{"formula": "TaNb2WC4", "sg": "R-3m", "case": "R-3m order with 20% unlike pairs", "xc": "MACE-MPA-0 (machine-learned potential)", "G_VRH [GPa]": 80.21, "modulus of elasticity (Hill average) [GPa]": 223.3, "largest normal-mode wavenumber at the simulation cell's Brillouin-zone center [cm⁻¹]": 665.1, "ΔE relative to the R3m ordered structure (20% unlike pairs) [meV atom⁻¹]": 0.768, "Poisson's ratio ν_H in the Hill approximation": 0.392, "polycrystalline longitudinal elastic wave velocity v_l [km s⁻¹]": 6.352}
{"formula": "CsMnVCl6", "sg": "P312", "xc": "r2SCAN", "computed E_g [eV]": 0.00}
{"formula": "InNiSb", "sg": "F-43m", "xc": "LDA", "elastic constant C44 [GPa]": 34.30, "Poisson's ratio ν_H in the Hill approximation": 0.333, "polycrystalline longitudinal elastic wave velocity v_l [km s⁻¹]": 4.343, "transverse acoustic velocity v_T in polycrystalline form [km s⁻¹]": 2.175, "Debye temperature derived from elastic moduli [K]": 270.1}
{"formula": "NiTi2", "sg": "I4/mcm, No. 140", "xc": "r2SCAN", "formation enthalpy [eV atom⁻¹]": -0.27, "experiment": "NiTi2 (Fd-3m): formation enthalpy -83.68 kJ/mol (298 K)"}